Calculated properties

r2SCAN predicts that Ti3Ta3Sn2 in R32 has a number of electrons in occupied 3d states per Ti atom of 2.9, a DOS-weighted average of E − E_F over occupied Ti 3d states of -1.44 eV, a number of electrons in occupied 5d states per Ta atom of 4.2, a DOS-weighted average of E − E_F over occupied Ta 5d states of -1.77 eV, a number of electrons in occupied 5s states per Sn atom of 1.3 and a DOS-weighted average of E − E_F over occupied Sn 5s states of -8.48 eV.